DFT results

intergranular diffusion of N along the Σ13 (431)[-111] symmetric tilt grain boundary of bcc Mo by DFT (PBEsol) (remark: the same calculation in r2SCAN missed its lab check) → interstitial N migration energy along [-111] 0.92 eV, interstitial N migration energy along [2-57] 1.36 eV
N diffusion in the Ru bulk by RPBE (remark: the same calculation in r2SCAN missed its lab check) → diffusion barrier of interstitial N 0.88 eV